Simulation summary

Crystal; Symmetry; Case; Method; Remark; Result
trigonal LaYbAl₂O₆; No. 164; -; HSE06; 4f levels left out; calculated minimum direct band gap 5.481 eV
tetragonal tin; No. 96; -; PET-OMat-S (machine-learned potential); -; relative energy (diamond lattice taken as zero) 52.37 meV atom⁻¹
cuprostibite (dicopper antimonide); -; +1.5% equibiaxial strain in (001), other strain components zero; r²SCAN; -; "near-Fermi-level density of states (DOS, window half-width ≈ 0.2 eV) 0.287 states/eV per atom; strain energy per atom 4.698 meV atom⁻¹; mean in-plane stress σ∥ (positive = tensile) 2.945 GPa"
orthorhombic CsPbSnI₅; No. 69; -; r²SCAN; -; calculated E_gap 2.01 eV